Simulation summary

At the PBEsol level, matlockite-type CeOCl (remark: doubtful) shows a density of electronic states g(E) within roughly 0.2 eV on either side of the Fermi level of 3.236 states/eV per atom.

At the LDA level, the (1 1 0) facet of MoV (Fd-3m) (17.2 Å film) shows a density of electronic states g(E) within roughly 0.2 eV on either side of the Fermi level of 0.946 states/eV per atom.

According to r2SCAN+SOC, Mo3TaTi2 (P3m1) has a density of electronic states g(E) within roughly 0.2 eV on either side of the Fermi level of 0.920 states/eV per atom.

According to rev-vdW-DF2, the (010) surface of Hf2MoPtSi2 (Pmc21) (15.4 Å film) has a density of electronic states g(E) within roughly 0.2 eV on either side of the Fermi level of 0.773 states/eV per atom.

At the MS-B86bl level, the (1 0 0) facet of FeNb5 (Cmmm) (9.1 Å film) shows a density of electronic states g(E) within roughly 0.2 eV on either side of the Fermi level of 1.042 states/eV per atom, a spin polarisation in the vicinity of the Fermi level of 1.11 % and a largest on-site spin moment of 1.560 μ_B.

At the LDA level, the (1 0 0) facet of NbGeAs (P4/nmm) (8.9 Å film) shows a density of electronic states g(E) within roughly 0.2 eV on either side of the Fermi level of 0.548 states/eV per atom.

At the PBEsol level, WV2Si2 (P4/mbm) shows a density of electronic states g(E) within roughly 0.2 eV on either side of the Fermi level of 0.826 states/eV per atom, a G_VRH of 119.9 GPa, a VRH Young's modulus of 305.1 GPa, a stiffness matrix element C11 of 397.0 GPa, a stiffness matrix element C12 of 187.6 GPa and a stiffness matrix element C13 of 145.1 GPa.

According to HSE06, the (100) surface of MgPdGa (Pnma) (11.6 Å film) has a density of electronic states g(E) within roughly 0.2 eV on either side of the Fermi level of 0.340 states/eV per atom.

At the HISS level, an atomically thin sheet of NbS2 (R3m) (4 layers) shows a density of electronic states g(E) within roughly 0.2 eV on either side of the Fermi level of 0.510 states/eV per atom.

At the MS-PBEl level, a (111)-oriented film of Al2Ir6B (about 9 Å thick (on the ordered crystal's own axes), with In for the outermost Al) shows a density of electronic states g(E) within roughly 0.2 eV on either side of the Fermi level of 0.869 states/eV per atom.

At the PBEsol level, Au2Sr4N (I4/mmm) shows a density of electronic states g(E) within roughly 0.2 eV on either side of the Fermi level of 0.466 states/eV per atom.

According to r2SCAN+D3(BJ), the (0 1 0) facet of Nb2YO6 (C2/m) (7.6 Å film) has a density of electronic states g(E) within roughly 0.2 eV on either side of the Fermi level of 0.204 states/eV per atom.

According to r²SCAN, the (1 0 0) facet of Ni2KSb2P2 (Immm) (12.6 Å film) has a density of electronic states g(E) within roughly 0.2 eV on either side of the Fermi level of 0.507 states/eV per atom.

At the r²SCAN level, Co3Fe2Ge (P-3m1) shows a density of electronic states g(E) within roughly 0.2 eV on either side of the Fermi level of 0.351 states/eV per atom, a spin polarisation in the vicinity of the Fermi level of -17.98 % and a largest on-site spin moment of 3.069 μ_B.

At the r²SCAN level, the (010) surface of NiV2Se4 (C2/m) (6.7 Å film) shows a density of electronic states g(E) within roughly 0.2 eV on either side of the Fermi level of 0.842 states/eV per atom.

According to r2SCAN+D3(BJ)-ATM, the (1 1 0) facet of RuTa4 (I4/m) (5.1 Å film) has a density of electronic states g(E) within roughly 0.2 eV on either side of the Fermi level of 1.533 states/eV per atom.

According to PBEsol, the (0 0 1) facet of Ni2Mn (I41/amd) (5.4 Å film) has a density of electronic states g(E) within roughly 0.2 eV on either side of the Fermi level of 1.315 states/eV per atom and a largest on-site spin moment of 3.576 μ_B.

According to PBEsol, the (0 1 0) facet of CoZr2Si2 (C2/m) (5.8 Å film) has a density of electronic states g(E) within roughly 0.2 eV on either side of the Fermi level of 0.979 states/eV per atom.

At the r²SCAN level, Ga3BN2P2 (P3m1) shows a density of electronic states g(E) within roughly 0.2 eV on either side of the Fermi level of 0.049 states/eV per atom.

According to r²SCAN, the (1 1 0) facet of B2 ZnRh (6.3 Å film) has a density of electronic states g(E) within roughly 0.2 eV on either side of the Fermi level of 0.806 states/eV per atom.

According to r²SCAN, the (0 0 1) facet of NiRuSi (Pnma) (10.4 Å film) has a density of electronic states g(E) within roughly 0.2 eV on either side of the Fermi level of 0.889 states/eV per atom.

According to PBEsol, a (110)-oriented film of BiAuPd2 (about 9 Å thick, with Pt for the outermost Au) (remark: doubtful) has a density of electronic states g(E) within roughly 0.2 eV on either side of the Fermi level of 0.481 states/eV per atom.

According to r²SCAN, the (100) surface of BaAu2Ga2 (I4/mmm) (4.5 Å film) has a density of electronic states g(E) within roughly 0.2 eV on either side of the Fermi level of 0.637 states/eV per atom.

At the rVV10 level, an atomically thin sheet of VHfSe4 (P21/m) (2 layers) shows a density of electronic states g(E) within roughly 0.2 eV on either side of the Fermi level of 0.421 states/eV per atom, a spin polarisation in the vicinity of the Fermi level of 74.01 % and a largest on-site spin moment of 1.176 μ_B.